CH₃C(O)NCH/Ni(111) was studied in rev-vdW-DF2, where its shortest interfacial C–Ni bond, adsorbate C to surface Ni equals 1.85 Å, its shortest interfacial N–Ni bond, adsorbate N to surface Ni equals 1.96 Å, its shortest interfacial O–Ni bond, adsorbate O to surface Ni equals 2.04 Å, its longest C-H bond length in the adsorbate equals 1.10 Å, its d(C–N) in the adsorbate equals 1.38 Å and its r(C–C) within the adsorbate equals 1.49 Å. CH2CHCH2 adsorbed on Al/Ni-terminated NiAl(110) was studied in rev-vdW-DF2, where its shortest interfacial C–Ni bond, adsorbate C to surface Ni equals 2.12 Å, its shortest interfacial C–Al bond, adsorbate C to surface Al equals 2.08 Å, its longest C-H bond length in the adsorbate equals 1.10 Å and its length of the longest C-C bond within the adsorbed species equals 1.46 Å.